DFT results

Task: estimate the r2SCAN molecular dynamics result for the recoil ejection of O from the surface of fluorinated (-111) surface of monoclinic HfO2 with 18.3 fluorine atoms per square nanometer (θ = 50° from the outward normal, φ random over open azimuths, O with 3 O-Hf surface bonds sitting 1.84 Å beneath the highest atom, ER = 14.48 eV, 1.31 nm² cell, T = 0 K, one trajectory).
Answer: kinetic energy of O along the surface normal at t = 70.88 fs 1.00 eV and kinetic energy of O along the surface normal at t = 85.28 fs 0.98 eV